{"compound": "Si0.8Ga0.2O1.9/4H-SiC insulator-semiconductor interface", "method": "r2SCAN", "remark": "a learned potential made the glass", "insulator density [g/cm³]": 2.540, "insulator's optical permittivity": 2.227}
{"compound": "amorphous Y0.9Al0.1O1.5 on 4H-SiC", "method": "r2SCAN", "remark": "a learned potential made the glass", "insulator density [g/cm³]": 4.790, "insulator's optical permittivity": 3.676}